r²SCAN gives Ni2Pt3Hg2 (space group Cmmm) (remark: the magnetic order is undecided) a net magnetic moment μ of 0.39 μ_B/atom.

r²SCAN gives tetragonal LaW4B4 (space group #86) a net magnetic moment μ of 0.00 μ_B/atom.

PBEsol gives cubic RhAlSb (space group #216) a net magnetic moment μ of 0.00 μ_B/atom.

r2SCAN+rVV10 gives cubic Sr7PbO8 (space group #225) a net magnetic moment μ of 0.00 μ_B/atom.

r2SCAN+rVV10 predicts that tetragonal MgAu2SiS4 (space group #121) has a net magnetic moment μ of 0.00 μ_B/atom.

r²SCAN predicts that orthorhombic RbCuO2 (space group #63) has a net magnetic moment μ of 0.00 μ_B/atom.

r²SCAN predicts that LiCuP2N4 (space group Pc) has a net magnetic moment μ of 0.00 μ_B/atom.

r²SCAN predicts that rhombohedral Ba4RhPt3Si3Sb (space group #146) has a net magnetic moment μ of 0.00 μ_B/atom.

r²SCAN predicts that Y2WO6 (space group P321) has a net magnetic moment μ of 0.00 μ_B/atom.

r2SCAN+rVV10 predicts that tetragonal RbLiZnS2 (space group #119) has a net magnetic moment μ of 0.00 μ_B/atom.

r2SCAN+rVV10 predicts that orthorhombic CuSc2InS4 (space group #51) has a net magnetic moment μ of 0.00 μ_B/atom.

r2SCAN+rVV10 predicts that layered Li2MnO3 (space group C2/m) has a net magnetic moment μ of 0.00 μ_B/atom.